the gas-phase dissociation Co(CO)2(NO)(PH3) → Co(CO)2(NO) + PH3 by PBE0-D3(BJ)//ωB97X-D3(BJ) (remark: not checked against measurements) -> bond dissociation energy at 0 K 1.24 eV
reaction ReI2(g) → ReI(g) + I(g) by B2GP-PLYP-D3(BJ)//ωB97X-D3(BJ) (remark: not checked against measurements; a ground state's spin is unsure) -> bond dissociation energy at 0 K 3.56 eV
gas-phase dissociation styrene → C8H7 (SMILES [CH]=Cc1ccccc1) + H by B2GP-PLYP-D3(BJ)//ωB97X-D3(BJ) (remark: not checked against measurements) -> bond dissociation energy at 0 K 4.71 eV
the gas-phase dissociation RuO3 → RuO2 + O by CCSD(T)//ωB97X-D3(BJ) (remark: not checked against measurements; some of this molecule's thresholds have a large triples correction) -> bond dissociation energy at 0 K 4.58 eV
the gas-phase dissociation SnMe3(GeH3) → SnMe2(GeH3) + CH3 by ωB97M-V//ωB97X-D3(BJ) (remark: not checked against measurements) -> bond dissociation energy at 0 K 2.91 eV
gas-phase dissociation Ga(tBu) → Ga + tBu by ωB97M-V//ωB97X-D3(BJ) (remark: not checked against measurements) -> bond dissociation energy at 0 K 2.12 eV
gas-phase dissociation SnMe3(OCH2CF3) → SnMe3 + OCH2CF3 by B2GP-PLYP-D3(BJ)//ωB97X-D3(BJ) (remark: not checked against measurements) -> bond dissociation energy at 0 K 3.81 eV
gas-phase dissociation GeH2(py) → GeH2 + pyridine, py: pyridine by B2GP-PLYP-D3(BJ)//ωB97X-D3(BJ) (remark: not checked against measurements) -> bond dissociation energy at 0 K 1.12 eV
reaction SiBr2I2(g) → SiBrI2(g) + Br(g) by PBE0-D3(BJ)//ωB97X-D3(BJ) (remark: not checked against measurements) -> bond dissociation energy at 0 K 3.56 eV
gas-phase dissociation Mg(OH)(OtBu) → Mg(OH) + OtBu by PBE0-D3(BJ)//ωB97X-D3(BJ) (remark: not checked against measurements) -> bond dissociation energy at 0 K 3.86 eV
the gas-phase dissociation TeS2 → TeS + S by CCSD(T)//ωB97X-D3(BJ) (remark: not checked against measurements; spin-contaminated) -> bond dissociation energy at 0 K 2.51 eV
gas-phase dissociation RuCpEt(CO) → RuCp(CO) + C2H5 by ωB97M-V//ωB97X-D3(BJ) (remark: not checked against measurements) -> bond dissociation energy at 0 K 2.96 eV
the gas-phase dissociation GeMe2I → GeMe2 + I by CCSD(T)//ωB97X-D3(BJ) (remark: not checked against measurements; a structure keeps a stray imaginary mode) -> bond dissociation energy at 0 K 1.83 eV
reaction SiOCl(OH)(g) → SiCl(OH)(g) + O(g) by r²SCAN-D4//ωB97X-D3(BJ) (remark: not checked against measurements) -> bond dissociation energy at 0 K 5.70 eV
reaction InCl3(g) → InCl2(g) + Cl(g) by B2GP-PLYP-D3(BJ)//ωB97X-D3(BJ) (remark: not checked against measurements) -> bond dissociation energy at 0 K 3.59 eV
the gas-phase dissociation Ti(SiH3)4 → Ti(SiH3)3 + SiH3 by r²SCAN-D4//ωB97X-D3(BJ) (remark: not checked against measurements) -> bond dissociation energy at 0 K 1.77 eV
gas-phase dissociation SnMe3(NHMe) → SnMe3 + NHMe by PBE0-D3(BJ)//ωB97X-D3(BJ) (remark: not checked against measurements) -> bond dissociation energy at 0 K 2.82 eV
the gas-phase dissociation WCl4(NH2) → WCl3(NH2) + Cl by r²SCAN-D4//ωB97X-D3(BJ) (remark: not checked against measurements) -> bond dissociation energy at 0 K 3.55 eV
GaH3 + C2H4 dissociation channel of the isolated GaH3(C2H4) molecule by r²SCAN-D4//ωB97X-D3(BJ) (remark: not checked against measurements) -> bond dissociation energy at 0 K 0.42 eV
the gas-phase dissociation ScH2(NH2) → ScH2 + NH2 by CCSD(T)//ωB97X-D3(BJ) (remark: not checked against measurements) -> bond dissociation energy at 0 K 4.57 eV
the gas-phase dissociation Al(vinyl)3 → Al(vinyl)2 + C2H3 by PBE0-D3(BJ)//ωB97X-D3(BJ) (remark: not checked against measurements) -> bond dissociation energy at 0 K 3.76 eV
gas-phase dissociation Ta(SiMe3)F4 → Ta(SiMe3)F3 + F by ωB97M-V//ωB97X-D3(BJ) (remark: not checked against measurements) -> bond dissociation energy at 0 K 6.08 eV
gas-phase dissociation MoO2(OEt) → MoO2 + OEt by CCSD(T)//ωB97X-D3(BJ) (remark: not checked against measurements; some of this molecule's thresholds have a large triples correction; a structure keeps a stray imaginary mode) -> bond dissociation energy at 0 K 4.60 eV
gas-phase dissociation SiMe3(CF3) → SiMe3 + CF3 by B2GP-PLYP-D3(BJ)//ωB97X-D3(BJ) (remark: not checked against measurements) -> bond dissociation energy at 0 K 3.93 eV
gas-phase dissociation InMe2(NH2) → InMe(NH2) + CH3 by CCSD(T)//ωB97X-D3(BJ) (remark: not checked against measurements) -> bond dissociation energy at 0 K 2.75 eV
the gas-phase dissociation MoCl(CO)3 → Mo(CO)3 + Cl by r²SCAN-D4//ωB97X-D3(BJ) (remark: not checked against measurements) -> bond dissociation energy at 0 K 3.66 eV
gas-phase dissociation GaMe2(Me-amd) → GaMe2 + Me-amd, Me-amd: N,N'-dimethylacetamidinato by ωB97M-V//ωB97X-D3(BJ) (remark: not checked against measurements) -> bond dissociation energy at 0 K 4.15 eV
the gas-phase dissociation SnCl(OMe) → SnCl + OCH3 by PBE0-D3(BJ)//ωB97X-D3(BJ) (remark: not checked against measurements) -> bond dissociation energy at 0 K 3.27 eV
gas-phase dissociation InMe(OSiH3) → InMe + SiH3O by PBE0-D3(BJ)//ωB97X-D3(BJ) (remark: not checked against measurements) -> bond dissociation energy at 0 K 2.69 eV
reaction CHClI2(g) → CHI2(g) + Cl(g) by r²SCAN-D4//ωB97X-D3(BJ) (remark: not checked against measurements) -> bond dissociation energy at 0 K 2.94 eV
gas-phase dissociation aniline → Ph + NH2 by r²SCAN-D4//ωB97X-D3(BJ) (remark: not checked against measurements) -> bond dissociation energy at 0 K 4.17 eV
reaction CoOI2(g) → CoOI(g) + I(g) by ωB97M-V//ωB97X-D3(BJ) (remark: not checked against measurements; a ground state's spin is unsure) -> bond dissociation energy at 0 K 0.60 eV